{"compound": "gaseous SiHEt3", "system": "name: triethylsilane", "method": "binary-encounter-Bethe (BEB) theory on G0W0 levels//ωB97X-D3(BJ)", "remark": "not checked against measurements", "electron-impact ionisation rate coefficient for Maxwellian electrons at kT = 2 eV [m³/s]": 4.2e-16, "electron-impact ionisation rate coefficient for Maxwellian electrons at kT = 3 eV [m³/s]": 4e-15, "electron-impact ionisation rate coefficient for Maxwellian electrons at kT = 5 eV [m³/s]": 2.8e-14, "electron-impact ionisation rate coefficient for Maxwellian electrons at kT = 10 eV [m³/s]": 1.5e-13}
{"compound": "gaseous ScEt2(NH2)", "system": "name: amidodiethylscandium", "method": "binary-encounter-Bethe (BEB) theory on G0W0 levels//ωB97X-D3(BJ)", "remark": "not checked against measurements", "electron-impact ionisation rate coefficient for Maxwellian electrons at kT = 2 eV [m³/s]": 1e-15, "electron-impact ionisation rate coefficient for Maxwellian electrons at kT = 3 eV [m³/s]": 6.3e-15, "electron-impact ionisation rate coefficient for Maxwellian electrons at kT = 5 eV [m³/s]": 3.4e-14, "electron-impact ionisation rate coefficient for Maxwellian electrons at kT = 10 eV [m³/s]": 1.5e-13}